Computed values

Task: estimate the r2SCAN meta-GGA result for MnI2 [No. 164].
Answer: net magnetization 0.00 μ_B/atom

Q: What does r2SCAN meta-GGA give for LaSb2 [No. 129]?
A: The net magnetization is 0.00 μ_B/atom.